{"compound": "formation of RhH(Me-amd)Cl(CO) from Rh(Me-amd)(CO) and HCl by gas-phase oxidative addition", "system": "Me-amd: N,N'-dimethylacetamidinate", "method": "ωB97X-D3(BJ)", "Hirshfeld stockholder charge of the first reactant's rhodium atom [e]": 0.21, "bond distance d(Cl–H) (reactant 2, reacting bond) [Å]": 1.28, "Cl-H Mayer BO (reacting bond, reactant 2)": 0.99, "Hirshfeld charge on Cl in the second reactant [e]": -0.13}
{"compound": "self-trapped holes (a peroxide at charge +2) in amorphous In-Zn oxide (In:Zn = 1:1)", "system": "Fermi level at the conduction band minimum, against the perfect film", "method": "r2SCAN", "remark": "a learned potential made the glass; not checked against measurements, and a related check on crystals missed", "standard deviation over sites at the top of the valence band of the formation energy (charge +2) [eV]": 0.43}
{"compound": "oxygen vacancy near the a-HfO2/a-Al2O3 interface", "system": "at a depth of 1.0 Å in amorphous Al2O3 from interface 2, with 2 Al and 1 Hf nearest neighbors", "method": "HSE06", "remark": "one site in one model; not converged with the cell's size; a lower structure may be missing; this method missed its lab check", "effective correlation energy U for defect charge q = +1 [eV]": -0.82}
{"compound": "zinc oxide (ZnO)", "system": "Cu-vacancy pair (Cu_Zn–V_O), charge +2, spin 1/2, about Cs symmetry, nucleus: O with 4 Zn at 1.97 to 1.98 Å, 5.07 Å from the atom with the most spin", "method": "r2SCAN on HSE06 geometries", "remark": "in a test radical the isotropic part was over 25% off the all-electron value", "¹⁷O Fermi contact term [MHz]": -2.30, "¹⁷O anisotropic HFCC A_aniso (A∥ = A_iso + 2A_aniso) [MHz]": -1.43}
{"compound": "amorphous indium gallium zinc oxide with an atomic ratio of In:Ga:Zn = 1:3:6", "system": "O atom (bonded to 2 Ga and 1 Zn; 3.90 Å from the defect) at an O vacancy (charge 0; the missing O was bonded to 2 Ga and 1 Zn; nearest metals Ga at 1.3 Å, Ga at 1.7 Å, Zn at 2.3 Å, Ga at 3.1 Å and Zn at 3.1 Å)", "method": "HSE06 on r2SCAN geometries", "remark": "such values missed their lab check; a learned potential made the glass", "¹⁷O C_Q [MHz]": 5.99}
{"compound": "amorphous In2O3", "system": "In atom (bonded to 6 O at 2.03 to 2.39 Å), defect-free, quenched sample 3", "method": "HSE06 on r2SCAN geometries", "remark": "such values missed their lab check, which had only other elements; a learned potential made the glass", "indium-115 quadrupolar coupling C_Q [MHz]": -331}
{"compound": "gas-phase reaction Ti(NHEt)(NMe2)3 → Ti(NH2)(NMe2)3 + C2H4", "method": "transition-state theory on CCSD(T)//PBE0-D3(BJ)", "remark": "not checked against measurements", "log10 of the high-pressure-limit rate constant in s⁻¹ at 200 °C": -17.2, "log10 of the high-pressure-limit rate constant in s⁻¹ at 300 °C": -11.9, "log10 of the high-pressure-limit rate constant in s⁻¹ at 400 °C": -8.2}
{"compound": "gas-phase dissociative electron attachment e⁻ + P(OEt)2 → P(OEt) + OEt⁻", "method": "r2SCAN-D4//ωB97X-D3(BJ)", "remark": "not checked against measurements", "reaction threshold energy from thermochemistry at 0 K [eV]": 1.86}